Calculated properties

β-Si3N4 (space group P63/m), Fe on Si's site, charge 0, spin 2, about Cs symmetry by r2SCAN on HSE06 geometries (remark: the ground state is unsure) -> net unpaired spin on all iron atoms combined 3.27 electrons, net unpaired spin on all nitrogen atoms combined 0.61 electrons, net unpaired spin on all silicon atoms combined 0.12 electrons